First-principles data

Calculations on D023 HfAl3 ((110) biaxial strain, ε = +1%) with DFT (PBEsol) yield a volume of 17.1 Å³/atom.